We ran B3LYP-D4/C-PCM on transition state 3 of the SiF3-OSi(OH)3 + H2PO4⁻ reaction in water (Si–O scission pathway, cluster model of SiO2) (3 further explicit waters, etchant at 1 mol/L, associative path; at this point: H transfer) and found that its internuclear distance of the scissile Si–O bond to the leaving group is 1.728 Å and its unsigned wavenumber of the imaginary mode is 552 cm-1. When transition state 2 of the aqueous-phase Si(OH)3-OSiH3 + H3PO4 reaction (Si–O scission, cluster model of SiO2) (3 further explicit waters, etchant at 1 mol/L, associative path; at this point: H transfer) is calculated with B3LYP-D4/C-PCM, the internuclear distance of the scissile Si–O bond to the leaving group is 1.833 Å and the unsigned wavenumber of the imaginary mode is 562 cm-1. When the intermediate in the aqueous cleavage of the Si-O bond of Si(OSiH3)2(NH2)-OSiH3 (a cluster model of silicon oxynitride) by F⁻ (3 further explicit waters, etchant at 1 mol/L, associative path; at this point: adduct) is calculated with B3LYP-D4/C-PCM, the internuclear distance of the scissile Si–O bond to the leaving group is 1.753 Å, the interatomic distance between Si and F in the new bond is 1.776 Å and the angle between the newly formed bond and the leaving-group bond is 179 degrees. We ran B3LYP-D4/C-PCM on the fifth transition state in the aqueous cleavage of the Si-O bond of Si(CH2SiH3)(OH)2-OSiH3 (a cluster model of a low-k film or a silane's monolayer) by HF with H3O⁺ (3 further explicit waters, etchant at 1 mol/L, its parts already together, associative path; at this point: Si-O breaks) and found that its internuclear distance of the scissile Si–O bond to the leaving group is 2.310 Å and its unsigned wavenumber of the imaginary mode is 114 cm-1. We ran B3LYP-D4/C-PCM on the first intermediate in the aqueous cleavage of the Si-O bond of Si(OSiH3)(OH)2-OSiH3 (a cluster model of SiO2) by two HF (3 further explicit waters, etchant at 1 mol/L, its parts already together, associative path; at this point: adduct) and found that its internuclear distance of the scissile Si–O bond to the leaving group is 1.768 Å, its interatomic distance between Si and F in the new bond is 1.740 Å and its angle between the newly formed bond and the leaving-group bond is 179 degrees. We ran B3LYP-D4/C-PCM on the third intermediate in the aqueous cleavage of the Si-O bond of Si(OSiH3)2(OH)-OSiH3 (a cluster model of SiO2) by NH3 (3 further explicit waters, etchant at 1 mol/L, associative path; at this point: adduct) and found that its internuclear distance of the scissile Si–O bond to the leaving group is 1.726 Å, its interatomic distance between Si and N in the new bond is 1.958 Å and its angle between the newly formed bond and the leaving-group bond is 89 degrees. We ran ωB97X-D3(BJ) on the reactant complex of the gas-phase reaction CH3C(O)OH + Si(OCH3)(OSiH3)3 → CH3OH + Si(OSiH3)3(OC(O)(CH3)) (singlet; second reactant: a molecular model of a methoxy group; surface modeled: silica) and found that its r(Si–O) for the bond made in the reaction is 3.19 Å and its Mayer bond order of the Si–O bond formed in the reaction is 0.04. When the first transition state in the aqueous cleavage of the Si-O bond of Si(OSiH3)F2-OSiH3 (a cluster model of SiO2) by water (helped by NH4⁺) (3 further explicit waters, etchant at 1 mol/L, associative path; at this point: Si-O forms) is calculated with B3LYP-D4/C-PCM, the internuclear distance of the scissile Si–O bond to the leaving group is 1.624 Å, the unsigned wavenumber of the imaginary mode is 167 cm-1, the interatomic distance r(Si-O) for the developing bond is 2.261 Å and the entering group–reaction centre–leaving group angle is 82 degrees. We ran B3LYP-D4/C-PCM on the second transition state in the aqueous cleavage of the Si-O bond of Si(OH)2F-OSiH3 (a cluster model of SiO2) by F⁻ (3 further explicit waters, etchant at 1 mol/L, associative path; at this point: Si-O breaks) and found that its internuclear distance of the scissile Si–O bond to the leaving group is 2.591 Å and its unsigned wavenumber of the imaginary mode is 106 cm-1. When the first transition state in the aqueous cleavage of the Si-O bond of Si(OH)3-OHf(OH)3 (a cluster model of a silicate of Hf) by H3PO4 (3 further explicit waters, etchant at 1 mol/L, associative path; at this point: Si-O forms and H transfer) is calculated with B3LYP-D4/C-PCM, the internuclear distance of the scissile Si–O bond to the leaving group is 1.692 Å, the unsigned wavenumber of the imaginary mode is 795 cm-1, the interatomic distance r(Si-O) for the developing bond is 1.866 Å and the entering group–reaction centre–leaving group angle is 90 degrees. We ran B3LYP-D4/C-PCM on the second intermediate in the aqueous cleavage of the Si-O bond of Si(OSi(OH)3)2F-OSi(OH)3 (a cluster model of SiO2) by water (helped by H3PO4) (3 further explicit waters, etchant at 1 mol/L, associative path; at this point: adduct) and found that its internuclear distance of the scissile Si–O bond to the leaving group is 1.818 Å. We ran B3LYP-D4/C-PCM on the third intermediate in the aqueous cleavage of the Si-O bond of SiF3-OSi(OH)3 (a cluster model of SiO2) by OH⁻ with N(CH3)4⁺ (3 further explicit waters, etchant at 1 mol/L, its parts already together, associative path; at this point: adduct) and found that its internuclear distance of the scissile Si–O bond to the leaving group is 2.013 Å.